| Compound | Symmetry | System | Method | Remark | Nitrogen-14 hyperfine interaction tensor eigenvalue closest to zero [MHz] | Intermediate-magnitude principal value of the ¹⁴N hyperfine tensor [MHz] | A(¹⁴N) principal value (largest in magnitude) [MHz] | Core-polarization correction to the ¹⁴N Fermi-contact hyperfine coupling [MHz] |
|---|---|---|---|---|---|---|---|---|
| wurtzite GaN | P6_3mc, hexagonal | Si(Ga)–V(Ga) complex, charge 0, spin 1, about C1 symmetry, nucleus: N with 3 Ga at 1.91 to 1.93 Å, 3.6 Å from the atom with the most spin | DFT-HSE06 | the ground state is unsure | -0.65 | -0.79 | 57.0 | -19.6 |
| β-Si3N4 | P6_3/m, hexagonal | Cr(Si), charge -2, spin 2, about Cs symmetry, nucleus: N with 2 Si at 1.66 Å and 1 Cr at 1.96 Å, 1.96 Å from the atom with the most spin | DFT-HSE06 | - | -2.34 | -3.33 | -3.74 | -0.12 |
| 2H-AlN | - | N(i), charge +2, spin 1/2, about C1 symmetry, nucleus: N with 1 N at 1.19 Å and 2 Al at 1.95 to 1.99 Å, part of the defect, 1.19 Å from the atom with the most spin | DFT-HSE06 | - | -14.7 | -18.3 | 35.6 | -15.1 |
| sinoite (Si2N2O) | - | B(Si), charge 0, spin 1/2, about C1 symmetry, nucleus: N with 3 Si at 1.71 to 1.75 Å, 2.83 Å from the atom with the most spin | DFT-HSE06 | - | 1.68 | 1.78 | 7.25 | -1.68 |
| c-BN | - | V(B)–V(N) complex, charge +2, spin 1, about C3v symmetry, nucleus: N with 4 B at 1.56 to 1.58 Å, 2.47 Å from the atom with the most spin, mean of 6 alike | DFT-HSE06 | - | 1.75 | 1.77 | 5.16 | -1.02 |
| diamond cubic Si | Fd-3m | C on Si's site next to interstitial N, charge 0, spin 1/2, about C1 symmetry, nucleus: N with 3 Si at 1.73 to 1.79 Å, part of the defect, 1.73 Å from the atom with the most spin | DFT-HSE06 | - | 5.13 | 5.58 | 8.38 | -0.54 |
| tetragonal rutile SnO2 | - | N(O), charge +1, spin 1, about Cs symmetry, nucleus: N with 3 Sn at 2.14 to 2.43 Å, part of the defect and with the most spin | DFT-HSE06 | this charge is never the stable one | -22.1 | 31.8 | 43.7 | -40.8 |
| cubic In2O3 | - | Ge(In)–N(O) complex, charge +3, spin 1/2, on the In site with 6 O at a mean 2.19 Å, about C1 symmetry, nucleus: N with 1 O at 1.35 Å and 1 Ge at 1.87 Å, part of the defect and with the most spin | DFT-HSE06 | - | -4.08 | -7.12 | 103 | -36.6 |
| low quartz (SiO2) | - | N(O)–H(i) complex, charge +1, spin 1/2, about C1 symmetry, nucleus: N with 1 H at 1.03 Å and 2 Si at 1.80 to 1.81 Å, part of the defect and with the most spin | DFT-HSE06 | - | -9.62 | -9.68 | 117 | -42.1 |
| ZnGaInO4 | P2/m, monoclinic | N(O)–N(O) complex, Ga and Zn ordered in rows, charge +3, spin 1/2, on the O site with 2 Ga and 2 Zn at a mean 1.99 Å and the O site with 1 Ga and 3 In at a mean 2.15 Å, about Cs symmetry, nucleus: N with 1 N at 1.18 Å and 1 In at 2.35 Å, part of the defect and with the most spin | DFT-HSE06 | - | -15.7 | -18.0 | 65.8 | -27.9 |
| monoclinic HfO2 | P21/c | N on O's site next to N on O's site, charge +2, spin 1, on the O site with 3 Hf at a mean 2.08 Å and the O site with 3 Hf at a mean 2.08 Å, about C1 symmetry, nucleus: N with 1 N at 1.27 Å and 3 Hf at 2.26 to 2.35 Å, part of the defect, 1.27 Å from the atom with the most spin | DFT-HSE06 | - | -9.65 | 12.3 | 27.3 | -18.9 |